Calculated properties

At the rev-vdW-DF2 level, AuCaBi [F-43m] (remark: without LO-TO splitting) shows a top optical phonon of 174 cm⁻¹. At the DFT-r2SCAN level, CsRb2KH4 [P4/mmm] (remark: without LO-TO splitting) shows a top optical phonon of 642 cm⁻¹. According to DFT-r2SCAN, Nb3Au2 [I4/mmm] (remark: without LO-TO splitting) has a top optical phonon of 247 cm⁻¹. According to PET-OMat-S (machine-learned potential), In4Al2PSb5 [P3m1] (on the lattice of Ga4Al2PSb5) (remark: without LO-TO splitting) has a top optical phonon of 346 cm⁻¹. At the DFT-PBEsol level, MoPt [Pmma] (remark: without LO-TO splitting) shows a top optical phonon of 227 cm⁻¹. At the rev-vdW-DF2 level, As2Se3 (arsenic(III) selenide) [P-3m1] (+2.4% equibiaxial strain in (0001)) (remark: without LO-TO splitting) shows a top optical phonon of 234 cm⁻¹. At the SG4 level, Y3RuAl3Si2 [P-62m] (remark: without LO-TO splitting) shows a top optical phonon of 352 cm⁻¹. According to HISS, Zr2TaNbGe2 [Immm] (remark: without LO-TO splitting) has a top optical phonon of 284 cm⁻¹. According to DFT-PBEsol, Ru2O3 (ruthenium sesquioxide) [R-3c] (remark: without LO-TO splitting) has a top optical phonon of 608 cm⁻¹. According to PET-MAD-S 1.6 (machine-learned potential), InAlBi2 [I-42d] (remark: without LO-TO splitting) has a top optical phonon of 289 cm⁻¹. According to PET-OMat-S (machine-learned potential), In2Sc2AlN5 [R3m] (remark: without LO-TO splitting) has a top optical phonon of 642 cm⁻¹. At the PET-OMAD-S (machine-learned potential) level, Cs2ZnGeCl6 [Fm-3m] (remark: without LO-TO splitting) shows a top optical phonon of 266 cm⁻¹. According to DFT-r2SCAN, In2BiSbS4 [P2/m] (remark: without LO-TO splitting) has a top optical phonon of 225 cm⁻¹. At the MACE-MPA-0 (machine-learned potential) level, Bi2Sb4O8Se [P-1] (on the lattice of Bi2Sb4O8S) (remark: without LO-TO splitting) shows a top optical phonon of 644 cm⁻¹. At the DFT-PBEsol level, YLuV2Se8 [I-4] (-0.75% equibiaxial strain in (001)) (remark: without LO-TO splitting) shows a top optical phonon of 345 cm⁻¹. According to DFT-HSE06, MgLaAu2Zn2 [P-3m1] (remark: without LO-TO splitting) has a top optical phonon of 207 cm⁻¹.